1. P substituting for Co at the coincidence interface of Si-terminated CoSi2(111) with Ru(0001), 1 solute per 0.86 nm², 7:13 surface unit cell match, twist angle 5.2°, Ru strain 2% and 2%: DFT-PBEsol (remark: the same calculation in r2SCAN missed its lab check; an idealized interface, with no sites tried inside the Ru; the conductor would break within itself first) free-surface minus interface segregation energy per solute atom (Rice-Wang, negative = embrittling), with the solute on the Ru fracture surface -1.09 eV
2. amorphous oxide with a metal composition of In:Ga:Zn = 4:1:1, In atom (bonded to 6 O; 2.95 Å from the defect) at interstitial H (charge +1; as a hydroxyl; nearest metals Ga at 2.4 Å, In at 2.6 Å, In at 2.6 Å, In at 2.9 Å and Ga at 3.2 Å): DFT-r2SCAN (remark: not checked against measurements; a learned potential made the glass; without the cell's charged background, about 0.2 eV higher per unit of positive charge; with the core hole its sign may differ) initial-state In 1s core-level binding energy shift relative to the In average in the defect-free film 0.03 eV, ΔEB(In 1s, initial state) with respect to the same site in the defect-free cell 0.25 eV
3. the reaction 32 Mo(s) + Mo(acac)3(g) → 15 Mo2C(s) + 3 MoO2(s) + 21/2 H2(g), acac: acetylacetonate: RPBE//rev-vdW-DF2 (remark: this method missed its lab check, putting depositions too far uphill) reaction energy (electronic) -6.41 eV, Gibbs free energy of reaction at 200 °C and 1 bar partial pressure of each gas -13.66 eV, Gibbs free energy of reaction at 300 °C and 1 bar partial pressure of each gas -14.59 eV, Gibbs free energy of reaction at 400 °C and 1 bar partial pressure of each gas -15.57 eV
4. dissociation of adsorbed SiCl2 into SiCl* and Cl* on Si-terminated t-MoSi2(112) (tetragonal): rev-vdW-DF2 length of the breaking Cl-Si bond in the transition state 2.32 angstrom, imaginary frequency of the transition state (magnitude, rigid slab) 59 cm⁻¹, net adsorbate charge at the transition state from Bader analysis -0.40 e, zero-point energy correction to the forward activation energy -0.02 eV
5. the gas-phase dissociative ionization e⁻ + SbMe2(iPr) → SbMe2 + iPr⁺ + 2 e⁻: PBE0-D3(BJ)//ωB97X-D3(BJ) (remark: not checked against measurements) thermodynamic threshold energy at 0 K 9.52 eV
6. the gas-phase protolysis MoO2Br2 + HCOOH → MoO2(HCOO)Br + HBr: transition-state theory with Eckart tunneling on PW6B95-D3(BJ)//ωB97X-D3(BJ) (remark: the same calculation in ωB97M-V missed its lab check on rates) log₁₀ of the second-order rate constant (cm³ molecule⁻¹ s⁻¹) in the infinite-pressure limit at 100 °C -20.9, log₁₀ of the second-order rate constant (cm³ molecule⁻¹ s⁻¹) in the infinite-pressure limit at 200 °C -19.6, log₁₀ of the second-order rate constant (cm³ molecule⁻¹ s⁻¹) in the infinite-pressure limit at 300 °C -18.7, log₁₀ of the second-order rate constant (cm³ molecule⁻¹ s⁻¹) in the infinite-pressure limit at 400 °C -18.0
7. SiON wet-etch step in which H3PO4 cleaves the Si-O bond of the model cluster Si(NH2)(OH)2-OSiH3 in water, 3 extra explicit H2O, [etchant] = 1 M, associative pathway: r2SCAN-D4/SMD//B3LYP-D4 (remark: this method missed its lab check; probably overstates the barrier, as another protonated group would leave first) effective activation Gibbs energy at 25 °C (maximum rise above the lowest preceding minimum, reactants included) 65.2 kJ mol⁻¹, log10 of the per-bond transition state theory rate in s⁻¹ at 25 °C in 1 M etchant 1.4
8. gas-phase reaction Ir(EtCp)(chd) → Ir(EtCp) + chd, chd: 1,3-cyclohexadiene: r2SCAN-D4//PBE0-D3(BJ) (remark: not checked against measurements) enthalpy change for the reaction at 298 K 450.3 kJ mol⁻¹
9. B19 WIr in Pmma: RPBE (remark: not checked against measurements) (ħω_p,a)² 41.9 eV², b-axis Drude plasma energy squared 44.7 eV², square of the intraband plasma energy along the c axis 35.7 eV²
10. gas-phase reaction Mo(CH2CHCH2)4 → Mo(CH2CHCH2)2 + CH2CHCH2CH2CHCH2: CCSD(T)//PBE0-D3(BJ) (remark: not checked against measurements; a ground state's spin is unsure) enthalpy change for the reaction at 298 K 252.6 kJ mol⁻¹
11. otherwise H-terminated 4H-SiC(0001) with bilayer steps, reaction H(g) + F* → HF(g) (abstraction by a radical) at a surface C atom at a step's edge, H on an adjacent C, 2.62 nm² surface cell: HSE06-D3(BJ)//r2SCAN+rVV10 (remark: r2SCAN+rVV10 missed its lab check on barriers; a barrierless path may exist) surface reaction barrier from the adsorbed reactant, E_act 0.70 eV, TS energy vs. separated reactants 0.67 eV, ΔE‡_rev (adsorbed products) 2.67 eV, overall reaction barrier, maximum energy rise from any state to a subsequent state, including product desorption 0.70 eV
12. the gas-phase ion-pair formation e⁻ + SiF3(NHtBu) → SiF3⁻ + NHtBu⁺ (rearranged) + e⁻: ωB97M-V//ωB97X-D3(BJ) (remark: not checked against measurements) thermodynamic threshold energy at 0 K 7.31 eV
13. gallium(III) nitride (GaN), fluorine incorporated on the nitrogen sublattice complexed with a gallium vacancy, charge +1, spin 1, about Cs symmetry, nucleus: Ga with 4 N at 1.93 to 1.94 Å, 1.93 Å from the atom with the most spin, mean of 2 alike: r2SCAN on HSE06 geometries (remark: the ground state is unsure) e²qQ/h for ⁶⁹Ga 6.03 MHz, ∫(ρ↑ − ρ↓) dV over the atom's Voronoi cell -0.002 electrons
14. gaseous MoMeF5, name: pentafluoro(methyl)molybdenum: B2GP-PLYP-D3(BJ)//ωB97X-D3(BJ) (remark: not checked against measurements) IE_v 11.77 eV, adiabatic IE with rearrangement upon ionization 8.50 eV, vertical EA 2.89 eV, EA_ad 3.53 eV, VDE (anion) 3.99 eV
15. gas-phase dissociative ionization e⁻ + AlH2(SMe) → AlH(SMe) + H⁺ + 2 e⁻: r2SCAN-D4//ωB97X-D3(BJ) (remark: not checked against measurements) thermodynamic threshold energy at 0 K 16.99 eV
16. cation-codoped polar orthorhombic ZrO2 containing Ca (3.12% of cation sites) and Nb (6.25% of cation sites), unstressed, one Zr29Nb2CaO64 special quasi-random structure, single-domain, long axis labelled 1, positive 3 along the polarization relative to the fluorite parent phase: DFT-HSE06 (remark: not checked against measurements) e33 piezoelectric coefficient -1.43 C/m², e31 piezoelectric coefficient -2.34 C/m², e32 piezoelectric coefficient -1.90 C/m², e15 piezoelectric coefficient -0.35 C/m², e24 piezoelectric coefficient 0.71 C/m²
17. O-deficient, Gd-doped monoclinic ZrO2 (P21/c), 6.25% of cation sites holding Gd and 1.56% of O sites empty for charge neutrality, εxx = εyy = 0% referred to the polar phase's (001) plane, this phase's own lowest-energy orientation, one SQS realization, Zr30Gd2O63: DFT-r2SCAN (remark: not checked against measurements) energy referenced to the polar Pca21 film -29.6 meV per formula unit
18. gaseous LuCl, name: lutetium monochloride: binary-encounter-Bethe (BEB) theory on Hartree-Fock orbitals with an ωB97M-V threshold (remark: not checked against measurements; Hartree-Fock's electronic state may differ from DFT's) electron-impact TICS at 50 eV 8.12 Å², electron-impact TICS at 70 eV 8.16 Å², electron-impact TICS at 100 eV 7.70 Å², electron-impact TICS at 200 eV 6.04 Å², electron-impact TICS at 500 eV 3.75 Å², electron-impact TICS at 1000 eV 2.43 Å²
19. B substituting for W in amorphous WN, sample mean, one value per site: PBEsol on r2SCAN geometries (remark: not checked against measurements; a learned potential made the glass; some hops differ from the host atom's; sites were chosen for an easy hop of the host's atom) vacancy binding energy, Eb, with a neighbouring W vacancy (positive if attractive) 0.44 eV
20. wet-etch step in which aqueous F⁻ breaks the Si-O bond of the SiO2 cluster model SiF3-OSi(OH)2F, 3 extra explicit H2O, [etchant] = 1 M, associative pathway: ωB97M-V/SMD//B3LYP-D4 (remark: this method missed its lab check) gas-phase electronic contribution to the activation free energy at 25 °C 80.6 kJ mol⁻¹, continuum solvation contribution to ΔG‡ at 25 °C -38.1 kJ mol⁻¹, zero-point energy contribution to the Gibbs free energy of activation at 25 °C -6.2 kJ mol⁻¹, thermal enthalpy term in the activation free energy at 25 °C -6.7 kJ mol⁻¹, entropy correction (-TΔS) to the Gibbs activation energy at 25 °C 16.2 kJ mol⁻¹
21. amorphous SiO2 with 4.1×10¹⁴ OH/cm², HfI4 adsorbed, cell footprint 1.45 nm²: transition-state theory on ωB97M-V//r2SCAN+rVV10 (remark: not checked against measurements; one patch of a glass that a learned potential made; the reference surface relaxed to a lower form; the slab has a lower form) Arrhenius activation energy of molecular desorption at 250 °C 1.44 eV, decadic logarithm of the molecular desorption rate constant in s⁻¹ at 150 °C 1.4, decadic logarithm of the molecular desorption rate constant in s⁻¹ at 250 °C 4.7, decadic logarithm of the molecular desorption rate constant in s⁻¹ at 350 °C 6.9, decadic logarithm of the molecular desorption rate constant in s⁻¹ at 450 °C 8.5
22. low-density amorphous InGaZnO4 (5.53 g/cm³), In atom (neighbours O at 2.08, 2.12, 2.16, 2.17, 2.27 and 2.58 Å; nearest metal Ga at 2.99 Å; 4.58 Å from the defect) at an O vacancy holding one H (charge 0; as H on metal; the missing O was bonded to 1 In, 1 Ga and 1 Zn; nearest metals Zn at 1.8 Å, In at 2.4 Å, Ga at 2.8 Å, In at 3.2 Å and Zn at 3.4 Å): DFT-r2SCAN (remark: not checked against measurements; a learned potential made the glass; it may ionize in a larger cell; this method's Ga and In couplings were 30 to 70% too small in two measured radicals; the isotropic part lacks core polarization; this form is never the stable one in HSE06) isotropic ¹¹⁵In HFCC 82.6 MHz, principal value of A(¹¹⁵In) with the smallest magnitude 81.6 MHz, A_mid(¹¹⁵In) (hyperfine principal value of intermediate magnitude) 81.9 MHz, largest-magnitude principal value of the ¹¹⁵In hyperfine tensor 84.4 MHz
23. indium(III) phosphide (InP), phosphorus monovacancy (V_P), 1×10²⁰ cm⁻³ of defects in the +1 charge state, neglecting phonon-carrier scattering: PBEsol (partly with r2SCAN force constants) + T-matrix and Boltzmann transport (remark: the same calculation in r2SCAN missed its lab check on dopants that give free carriers; the defect's scattering is probably a little low; a lower structure may have been missed; this charge state may not be the stable one; rough, as an atom is too loosely held to be harmonic) mean phonon relaxation rate due to defect scattering at 0.5 THz 1.4 ns⁻¹, mean phonon relaxation rate due to defect scattering at 1 THz 130 ns⁻¹, mean phonon relaxation rate due to defect scattering at 1.5 THz 40 ns⁻¹, mean phonon relaxation rate due to defect scattering at 2 THz 69 ns⁻¹, mean phonon relaxation rate due to defect scattering at 3 THz 110 ns⁻¹
24. tetragonal P42/nmc ZrO2 with Ga and Ta substituting 6.25% and 6.25% of the cations, respectively, σ = 0, single SQS configuration, Zr28Ga2Ta2O64: r2SCAN+rVV10 effective CN of O 3.0, d_mean(O), bond length 2.108 angstrom
25. baddeleyite-type hafnium dioxide, tellurium incorporated on the oxygen sublattice, 3-coordinate O site, mean O–Hf bond length 2.08 Å, spin-only moments 1 μB (charge +1) and 0 μB (charge 0): HISS (remark: it has rearranged away from the named sites; one charge is never the lowest (negative U); the host also self-traps holes; such values missed their lab check) emission FWHM at 0 K for hole capture in charge state 0 0.46 eV
26. atomic H adsorbed on Al-terminated θ-CuAl2(001) precovered with 2.7 (Cp) per nm², 1.83 nm² cell: rev-vdW-DF2 (remark: this method missed its lab check on clean surfaces) formation energy with H2(g) as the reference state -0.03 eV
27. polarite (Pd2PbBi), at the r2SCAN equilibrium geometry, lattice constants ordered b < a < c: HSE06 + Boltzmann transport with a constant relaxation time (remark: the same calculation in r2SCAN missed its lab check on Hall coefficients for a constant mean free path; a component's sign depends on the scattering that is assumed) 295 K ordinary Hall coeff. (low field, B along a, − for electrons, + for holes) -5.83 ×10⁻¹⁰ m³/C, low-field ordinary Hall constant at 295 K for a field applied along the b direction (positive if hole-like) 1.14 ×10⁻¹⁰ m³/C, low-field ordinary RH (295 K, H ∥ c) -0.275 ×10⁻¹⁰ m³/C, ordinary Hall effect (OHE) coefficient averaged over orientations at 295 K (weak field, negative for electrons) -1.66 ×10⁻¹⁰ m³/C
28. gas-phase electron–TaF3 collision process yielding the TaF2⁺ fragment ion, a neutral F atom and 2 free electrons: B2GP-PLYP-D3(BJ)//ωB97X-D3(BJ) (remark: not checked against measurements) thermodynamic threshold energy at 0 K 14.64 eV
29. H interstitial in 3:1:2 (In:Ga:Zn) amorphous In-Ga-Zn oxide, number of atoms: 168, sample index: 6: DFT-r2SCAN (remark: a learned potential made the glass; not checked against measurements) ⟨E⟩ over all O sites minus E of the most stable configuration found, charge state +1 0.77 eV, site-to-site energy standard deviation over all O sites, charge +1 0.38 eV
30. the aqueous cleavage of the Si-O bond of Si(OH)3-OH by OH⁻, 3 further explicit waters, etchant at 1 mol/L, associative path: B3LYP-D4/C-PCM (remark: this method missed its lab check) Gibbs free energy increase at 25 °C between the two points that define the ωB97M-V barrier 63.5 kJ mol⁻¹
31. gaseous Ge(OMe), name: methoxogermanium: ωB97X-D3(BJ) zero-point energy correction 1.130 eV, lowest vibrational frequency in the harmonic approximation 131 cm⁻¹, harmonic wavenumber of the highest-frequency mode 3118 cm⁻¹
32. hydroxyl-terminated wurtzite ZnO(0001) with bridging OH at a surface density of 5.6 nm⁻², C atom (in C4H10Ga; bonded to 3 H and C; one of 2 alike) of the adsorbed product of the step O-H* + GaEt3 → O-GaEt2* + C2H6, 0.92 nm⁻² coverage: HSE06 ΔSCF on r2SCAN+rVV10 geometries (remark: its lab check passed, but had no case like this; the slab has an unscreened polarization field; the slab's own field lowers the top's lines by roughly 0.2 eV against the substrate's; the product may have lower forms) C 1s core ionization energy (relative to the vacuum level of the surface with no adsorbate, calibrated using one experimental peak) 288.10 eV